First-principles data

Q: What does the study of adsorption in the RPA (on RPBE's orbitals and r2SCAN's structures) give for the (001) facet of KPt4CdB2 in No. 121 (sites: 1)?
A: The CO adsorption energy E_ads calculated within the random-phase approximation (RPA) is -0.57 eV.

Task: estimate the r2SCAN result for the (10-10) facet of Sr3RhPt2Sn3 in No. 189.
Answer: work function φ 2.52 eV

Task: estimate the r2SCAN result for CuAu7 in I4/mmm.
Answer: density 17.75 g cm⁻³, energy relative to the most stable decomposition products 9 meV atom⁻¹, E_coh per atom 3.49 eV atom⁻¹ and total DOS at the Fermi energy 0.27 per eV per atom

Task: estimate the r2SCAN result for iron diantimonide (FeSb2) in No. 58.
Answer: E_form 0.07 eV atom⁻¹
In experiments on FeSb2 (Pnnm), the formation enthalpy is -15.1 kJ/mol (298 K).